Computed values

Calculations on Ba2HfTiO6 (Fm-3m) with r2SCAN+rVV10 yield a volume of 13.5 Å³ per atom.
Calculations on CaMg2Pt3 (P6/mmm) with r2SCAN yield a volume of 18.8 Å³ per atom.